| formula | system | theory | remark | result |
|---|---|---|---|---|
| clean Cu(111) surface | reaction AlEt3 → AlEt2* + Et* (AlEt3 = triethylaluminium) at a full inhibitor layer of aniline (bound by aniline → C6H6N* + ½ H2; 5.4 per nm²), less one molecule per cell,, A = 1.48 nm² per cell | rev-vdW-DF2//r2SCAN+rVV10 | not checked against measurements; from a constrained structure, not a true saddle | transition-state level, with the zero of energy at the separated reactants 2.78 eV; reaction barrier from the adsorbed state 3.41 eV; transition-state energy difference between the inhibited and uninhibited surfaces (inhibited − uninhibited, each at its best site) 3.64 eV |
| hydroxylated m-HfO₂(-111) (2.3 terminal OH/nm², 2.3 bridging OH/nm²) | reaction O-H* + Ru(EtCp)2 → O-Ru(EtCp)* + EtCpH (Ru(EtCp)2 = bis(ethylcyclopentadienyl)ruthenium) at a full inhibitor layer of aniline (bound by aniline + OH* → C6H6N* + H2O; 4.6 per nm²), less one molecule per cell,, A = 1.31 nm² per cell | rev-vdW-DF2//r2SCAN+rVV10 | not checked against measurements; from a constrained structure, not a true saddle | transition-state level, with the zero of energy at the separated reactants 5.80 eV; reaction barrier from the adsorbed state 6.51 eV; transition-state energy difference between the inhibited and uninhibited surfaces (inhibited − uninhibited, each at its best site) 4.69 eV |
| clean W(110) surface | reaction Al(iBu)3 → C12H26Al* + H* (by C-H scission; Al(iBu)3 = triisobutylaluminium) at a full inhibitor layer of butanethiol (bound by BuSH → C4H9S* + ½ H2; 6.1 per nm²), less one molecule per cell,, A = 1.48 nm² per cell | optB88-vdW//r2SCAN+rVV10 | not checked against measurements; an unconfirmed saddle; the reference layer relaxed to a lower form | transition-state level, with the zero of energy at the separated reactants 0.26 eV; reaction barrier from the adsorbed state 1.27 eV; transition-state energy difference between the inhibited and uninhibited surfaces (inhibited − uninhibited, each at its best site) 2.35 eV |
| bare cubic TaN(100), distorted | reaction Hf(NMe2)4 → C8H23HfN4* + H* (by C-H scission, on the surface's metal atoms; Hf(NMe2)4 = tetrakis(dimethylamido)hafnium) at a full inhibitor layer of bis(dimethylamino)dimethylsilane (bound by SiMe2(NMe2)2 → SiC4H12N* + C2H6N*; 1.3 per nm²), less one molecule per cell,, A = 1.54 nm² per cell | r2SCAN+rVV10 | not checked against measurements; its electronic state is in doubt; the ideal slab's distortion is peculiar to this cell | transition-state level, with the zero of energy at the separated reactants -3.60 eV; transition-state energy difference between the inhibited and uninhibited surfaces (inhibited − uninhibited, each at its best site) -0.17 eV; final-state energy with products adsorbed, relative to reactants at infinite separation -4.38 eV |
| clean Co(0001) surface | reaction C4H7O* + H2 → butanal + H* at a full inhibitor layer of butanal (bound by butanal → C4H7O* + ½ H2; 6.1 per nm²), A = 1.47 nm² per cell | r2SCAN+rVV10 | this method missed its lab check on layers' densities and losses; a higher saddle may lie on the way; the reference surface relaxed to a lower form; the surface rearranged as it relaxed | transition-state level, with the zero of energy at the separated reactants 0.46 eV |
| bare Ru(0001) | reaction Hf(MeCp)2Me2 → C14H19Hf* + H* (by C-H scission; Hf(MeCp)2Me2 = dimethylbis(methylcyclopentadienyl)hafnium) at a full inhibitor layer of aniline (bound by aniline → C6H6N* + ½ H2; 1.9 per nm²), less one molecule per cell,, 1.57 nm² cell | r2SCAN+rVV10 | not checked against measurements | transition-state level, with the zero of energy at the separated reactants -1.80 eV; transition-state energy difference between the inhibited and uninhibited surfaces (inhibited − uninhibited, each at its best site) 0.92 eV; final-state energy with products adsorbed, relative to reactants at infinite separation -2.05 eV |
| bare Ir(111) | reaction [C4H9S]* + HfCl4 → Cl* + [C4H9S]HfCl3 at a full inhibitor layer of butanethiol (bound by BuSH → C4H9S* + ½ H2; 5.7 per nm²), less one molecule per cell,, 1.59 nm² cell | rev-vdW-DF2//r2SCAN+rVV10 | not checked against measurements; from a constrained structure, not a true saddle; the top may be a constrained point on the way into the layer | transition-state level, with the zero of energy at the separated reactants 0.95 eV |
| clean Pt(111) surface | reaction Ru(EtCp)(dmpd) → C14H19Ru* + H* (by C-H scission; Ru(EtCp)(dmpd) = (2,4-dimethylpentadienyl)(ethylcyclopentadienyl)ruthenium), A = 1.07 nm² per cell | rev-vdW-DF2//r2SCAN+rVV10 | r2SCAN+rVV10 missed its lab check on barriers; a higher saddle may lie on the way; crowded by its periodic images; its electronic state is in doubt | transition-state level, with the zero of energy at the separated reactants -1.68 eV |